We ran DFT (r2SCAN) on tetragonal LaYSbN2 in I4mm, no. 107 and found that its resistivity times mean free path, ρλ (along c) is 40.04 10⁻¹⁶ Ω m².